Crystal, Space group, Case, Functional, Remark, Result
gaseous Ga(SH)3⁻, -, "doublet, anion of: tris(sulfanyl)gallium", ωB97X-D3(BJ), -, distance between the central Ga atom and a coordinating S atom 2.316 angstrom; S–Ga–S interatomic angle 107 deg
IrF adsorbed on the Ir(111) surface precovered with 16.5 × 10^14 Si atoms/cm², -, 1.03 nm² cell, rev-vdW-DF2, the surface itself rearranges; the layer rearranges into a lower form than its reference; the layer is metastable, "net QTAIM charge on the adsorbate -1.72 e; work function change upon adsorption, ΔΦ 0.57 eV; harmonic ν_max of the adsorbate 568 cm^-1"
Zn-Ti co-doped wurtzite AlN with 16.7% Zn and 16.7% Ti on the cation sites, -, "stress-free, one quasi-random Al32Zn8Ti8N48 cell", r2SCAN+rVV10, -, "volume per cation site 21.79 Å3; lattice parameter ratio c/a 1.590; average internal cell parameter u, in units of c 0.3833"
amorphous In-Ga-Zn-O (In:Ga:Zn = 3:1:1), -, "O atom (bonded to 4 In; 2.72 Å from the defect) at an O vacancy holding one H (charge +1; as H on metal; the missing O was bonded to 2 In, 1 Ga and 1 Zn; nearest metals Ga at 1.9 Å, In at 2.4 Å, In at 2.5 Å, Zn at 2.6 Å and In at 3.4 Å)", r²SCAN, "not checked against measurements; a learned potential made the glass; without the cell's charged background, about 0.2 eV higher per unit of positive charge; with the core hole its sign may differ", initial-state O 1s core-level binding energy shift relative to the O average in the defect-free film -0.08 eV; initial-state ΔBE(O 1s) vs. the same atom without the defect 0.11 eV
reaction La(CF3)2(g) + e⁻ → La(CF3)(g) + CF3⁻(g), -, -, r2SCAN-D4//ωB97X-D3(BJ), not checked against measurements; the neutral has a lower form, "E_th (thermochemical, 0 K) 1.72 eV"
4H-SiC, -, "Au_Si, on the hexagonal site of Si, net spin 2 μB at charge +1 and 3 μB at charge 0", r²SCAN, such energies were too low in their lab check, "vertical photoluminescence energy for electron capture at charge +1 2.13 eV; vertical absorption energy for exciting an electron from the defect at charge 0 to the conduction band 2.52 eV; vertical luminescence energy for valence-band hole capture, initial defect charge 0 0.08 eV; E_opt (vertical), hole photoionization to the valence band from charge +1 0.48 eV"
gas-phase ion-pair formation e⁻ + PCl2(NHtBu) → PCl(NHtBu)⁺ + Cl⁻ + e⁻, -, -, B2GP-PLYP-D3(BJ)//ωB97X-D3(BJ), not checked against measurements, "E_th (thermochemical, 0 K) 6.40 eV"
"gaseous 1,3-C4H6⁺", -, "doublet, cation of: 1,3-butadiene", ωB97X-D3(BJ), -, ZPE 2.316 eV
zinc-blende GaAs, F-43m, "Au_Ga, charge -2, no free-carrier scattering, 1e20 defects/cm³", PBEsol (partly with r2SCAN force constants) + T-matrix and Boltzmann transport, "the same calculation in r2SCAN missed its lab check on dopants that give free carriers; the defect's scattering is probably a little low; from a small supercell, whose images affect the defect strongly", lattice contribution to thermal conductivity at 300 K including boundary scattering with L_b = 20 nm 4.77 W/(m·K); lattice contribution to thermal conductivity at 300 K including boundary scattering with L_b = 100 nm 8.83 W/(m·K); lattice contribution to thermal conductivity at 300 K including boundary scattering with L_b = 1000 nm 13.7 W/(m·K)
"cubic SiC (3C, F-43m) with 3.12% of the silicon atoms replaced by gallium (1.5×10²¹ cm⁻³)", -, "periodic array of neutral dopants, at the undoped r2SCAN lattice, no spin-orbit coupling", TASK on r2SCAN geometries, not checked against measurements, computed undoped host band gap 1.990 eV
dissociation of adsorbed NHNH into 2 adsorbed NH on Mo(110), -, -, r2SCAN+rVV10//rev-vdW-DF2, not checked against measurements, reaction energy at infinite separation of the adsorbed species -2.61 eV
gas-phase dissociative electron attachment e⁻ + Me2S2 → CH3SSCH2 + H⁻, -, parent molecule: dimethyl disulfide, ωB97M-V//ωB97X-D3(BJ), not checked against measurements, "E_th (thermochemical, 0 K) 3.27 eV"